r2SCAN gives NiSmB4 (I4/mmm) a C11 of 391 GPa, a C12 of 111 GPa, a C13 of 65.7 GPa, a C33 of 485 GPa, a C44 of 136 GPa and a C66 of 159 GPa.

r²SCAN+rVV10 gives C8H16Au2N8Ni (C2/m) a C44 of 1.7 GPa, a C55 of 7.7 GPa, a C66 of 2.6 GPa, a C15 of 9.0 GPa, a C25 of -4.8 GPa and a C35 of -2.4 GPa.